{"compound": "amorphous InGaZnO4 (cooled at 270 K/ps)", "system": "O atom (bonded to 2 In, 1 Ga and 1 Zn; 2.66 Å from the defect) at an O vacancy holding two H (charge 0; as two H on metals; the missing O was bonded to 2 Ga and 1 Zn; nearest metals Zn at 1.8 Å, Ga at 2.0 Å, Ga at 2.2 Å, In at 3.6 Å and Zn at 3.7 Å)", "method": "LAK on r²SCAN geometries", "remark": "such values missed their lab check; a learned potential made the glass; includes a lasting rearrangement of the glass; the sign means little, as η is near 1", "C_Q(¹⁷O) [MHz]": -2.17}